Computed values

As2B4InP3 in Imm2 by DFT-HSE06 -> calculated lowest direct bandgap 0.852 eV
Ga2AsSb in P3m1, at 4 GPa by WC -> calculated energy band gap 0.00 eV [experimental value: GaAs0.5Sb0.5 (alloy, F-43m) at ambient pressure: band gap 0.81 eV]
Co3GaMg2 in R-3m, +2% biaxial strain in the (0001) plane by PBEsol+SOC -> density of electronic states g(E) within roughly 0.2 eV on either side of the Fermi level 0.946 states/eV per atom, highest spin magnetic moment among all atomic sites 1.318 μB, max. abs. orbital moment on a single atom 0.095 μB
BGaP2 in R3m, +1% biaxial strain in the (0001) plane by GW (G₀W₀@r²SCAN) -> calculated energy band gap 1.42 eV
ordered ZnS0.25Se0.75 in P3m1 by DFT-HSE06 (remark: without LO-TO splitting) -> highest-frequency Γ mode without LO–TO splitting 314 1/cm
CuGe2HfPd in I-4m2 by r²SCAN+SOC -> density of electronic states g(E) within roughly 0.2 eV on either side of the Fermi level 0.248 states/eV per atom
ZrTi2TaGe2 in P4mm by optPBE-vdW -> density of electronic states g(E) within roughly 0.2 eV on either side of the Fermi level 0.749 states/eV per atom
AlIn2N5Y2 in R-3m by DFT-HSE06 -> calculated energy band gap 2.50 eV
Pt2S2Se3SnTe in Cm by rVV10 -> enthalpy of formation -0.41 eV atom⁻¹
KNaP2Zn2 in P4mm by DFT-HSE06 -> calculated energy band gap 1.50 eV
Cs2N2Te in R-3m by AM05 -> enthalpy of formation -0.77 eV atom⁻¹
AuCoTe2 in P63/mmc by DFT-PBEsol (remark: without LO-TO splitting) -> highest-frequency Γ mode without LO–TO splitting 257 1/cm
PtTiZr in P4/nmm by SCAN (remark: doubtful: it includes the strain energy of another functional's geometry) -> enthalpy of formation -0.88 eV atom⁻¹
AlAuS2 in I-42d by PET-OMat-S+D3(BJ) (machine-learned potential) -> V/N 20.5 Å³ per atom
GaMoRh6 in P4/mmm by PBEsol+SOC -> density of electronic states g(E) within roughly 0.4 eV on either side of the Fermi level 0.759 states/eV per atom
beta-cristobalite O2Si in I-42d, +4.5% biaxial strain in the (110) plane by non-SCC DFTB (tight binding) -> minimum optical phonon frequency ω_min at the Γ point (imaginary modes negative) 109.8 1/cm